DFT results

According to DFT-PBE, D03 triiron aluminide (at a pressure of 12 GPa) has a V/N of 11.1 Å³/atom.
According to DFT-PBEsol, Al3La2O9Sc [Cmmm, #65] (at a pressure of 4 GPa) has a calculated direct band gap of 2.519 eV.
At the DFT (LDA) level, As2LaRh2 [P4/nmm, #129] shows an average DOS within approximately ±0.2 eV of the Fermi level of 0.689 states/eV per atom.
According to DFT-PBEsol, FeIrNiPd [Pmmm, #47] has a calculated energy band gap of 0.00 eV.